* trigonal RbPbIrH6 in P3m1: r²SCAN average electron effective mass 0.79 m_e
* monoclinic Fe2CoMn3 in P2/m: PET-OMat-S (machine-learned potential) (remark: not the ground state) min. optical phonon freq. at Γ (imag. as negative) 118.1 cm⁻¹
* orthorhombic TaVAsP in Imm2: PET-OMat-S (machine-learned potential) (remark: without LO-TO splitting) maximum zone-center phonon frequency (no LO-TO splitting) 376 cm⁻¹
* orthorhombic Cd7S3Te4 in Imm2: r²SCAN crystallographic density D_x 5.398 g/cm^3, mean NN distance 2.666 Å, a 4.426 Å, lattice parameter b 31.27 Å, lattice parameter c 6.193 Å, average of the 4 shortest interatomic distances from the Cd site 2.717 Å
* cubic HfW in Fd-3m: GGA-PBEsol DOS within ~0.2 eV of E_F 1.120 states/eV per atom, Fermi velocity averaged over the Fermi surface 5.469 10⁵ m/s
* trigonal Pt2Zn2Sn in P-3m1: r²SCAN ρ(300 K) 15 μΩ cm
* rhombohedral K2Na2HgAs2 in R-3m: mBEEF directionally averaged hole effective mass (harmonic mean) 1.268 m_e
* trigonal ordered Cd0.2Zn0.8Te in P3m1: MACE-MPA-0 (machine-learned potential) cell volume per atom 31 Å3/atom
* Cs2NaTaTe3Se in Cm: r²SCAN formation energy from the elements -1.0 eV atom⁻¹
* orthorhombic W2AlRh in Pmm2: HSE calculated E_g 0.0 eV
* Ga2Al5P4Sb3 in R3m: SevenNet-l3i5 (machine-learned potential) cell volume per atom 24 Å3/atom
* rhombohedral Ba3La4O9 in R32: MACE-MPA-0 (machine-learned potential) formation energy from the elements -3.2 eV atom⁻¹
* monoclinic ordered Si0.75Ge0.25O2 in Cc: rigid-ion Morse (force field) cell volume per atom 12 Å3/atom
* orthorhombic Al3InSi2O10 in Pnn2, keeping the Al3GaSi2O10 lattice: r²SCAN min. optical phonon freq. at Γ (imag. as negative) 45.33 cm⁻¹, ⟨ε_∞⟩ 2.779, long-wavelength refractive index n_∞ averaged over polarisation directions 1.667
* monoclinic molybdenum diphosphide in C2/m, under 6 GPa pressure: r²SCAN longest P bond length in the first coordination shell 2.730 Å, volume change -3.015 %
* rhombohedral In5P2AsBi2 in R3m: GGA-PBEsol formation energy from the elements 0.0 eV atom⁻¹
* tetragonal SrZrO2S in P4mm: r²SCAN min. optical phonon freq. at Γ (imag. as negative) 143.1 cm⁻¹, average lattice thermal conductivity at 300 K 13.96 W/mK, lattice thermal conductivity κ_⊥ (normal to c) at 300 K 16.30 W/mK, c-axis lattice thermal conductivity at 300 K 9.282 W/mK, isotropic average of the lattice thermal conductivity tensor at 300 K in the absence of isotopic disorder 14.11 W/mK
* HgSb2Se2Cl2 in C2/m: PBEsol+D3 (remark: doubtful: it includes the strain energy of another functional's geometry) formation energy from the elements -0.4 eV atom⁻¹
* Ta2GaC MAX phase, +2.4% (0001) biaxial strain: WC DOS within ~0.2 eV of E_F 0.422 states/eV per atom
* BaCa in Pm-3m: MS-PBEl DOS within ~0.2 eV of E_F 1.732 states/eV per atom, Fermi velocity averaged over the Fermi surface 2.404 10⁵ m/s
* trigonal AlGeTe3 in P-31m: rVV10 elastic stiffness c33 32.36 GPa, elastic stiffness c44 6.28 GPa, ν_VRH 0.287
* orthorhombic LaAg3Al2 in Cmmm: optB88-vdW DOS within ~0.2 eV of E_F 0.457 states/eV per atom
* monoclinic CuAuAg4 in C2/m: HSE formation energy from the elements 0.0 eV atom⁻¹
* cubic TaV4W in F-43m: optB88-vdW DOS within ~0.2 eV of E_F 0.413 states/eV per atom
* ScPdAs in F-43m: GGA-PBEsol cell volume per atom 19 Å3/atom
* In3Al3N2As4 in P3m1: HSE DOS within ~0.4 eV of E_F 0.040 states/eV per atom
* orthorhombic CoAu5 in Cmmm: HISS (remark: not the ground state) calculated E_g 0.0 eV
* tetragonal Mo2Ir in I4/mmm: r2SCAN+SOC ρ_0λ within the basal plane 8.509 10⁻¹⁶ Ω m², ρλ figure of merit for c-axis transport 15.68 10⁻¹⁶ Ω m²
* orthorhombic Zr4SiGe3Te2Se2 in Fmm2: SCAN (remark: doubtful: it includes the strain energy of another functional's geometry) formation energy referenced to the P4mm phases of Zr2Si2TeSe and Zr2Ge2TeSe 4.554 meV per atom
* monoclinic ordered La3As1.5P0.5 in Cm, [100] axis strained uniaxially by +0.5%: r²SCAN calculated E_g 0.0 eV
* orthorhombic MgIr3 in Imm2, under 12 GPa pressure: HSE cell volume per atom 14 Å3/atom
* tetragonal ZrNi6Al in P4/mmm, under 8 GPa pressure: HSE cell volume per atom 11 Å3/atom